Crystal; Space group; Case; Theory; Remark; Result
(101)-oriented BaZnSe2 surface; No. 84; 12.8 Å film; HSE06; -; "avg. NN distance r_NN 2.627 Å; height difference between the highest and lowest nuclei in the film 11.05 Å; minimum nearest-neighbour distance 2.310 Å"
(11-20)-oriented SrLaCu2As2 surface; No. 164; 4.2 Å film; HSE06; doubtful: it includes the strain energy of another functional's geometry; surface energy γ 1.01 J/m^2
Co6Fe3AlIn2; No. 71; -; MACE-MPA-0 (machine-learned potential); -; "Voigt–Reuss–Hill shear modulus 76.02 GPa; polycrystalline Young's modulus (Hill) 200.4 GPa; highest Γ-point phonon frequency of the simulation cell 347.1 cm^-1; E_mix (ref. Co2FeAl and Co2FeIn, both Fm-3m) 2.111 meV atom⁻¹; polycrystalline Poisson's ratio ν (Hill average) 0.318; longitudinal wave velocity of the polycrystalline aggregate 5.817 km/s"
(100)-oriented RhSbO4 surface; No. 109; 9.8 Å film; HISS+SOC; -; ionization energy 7.71 eV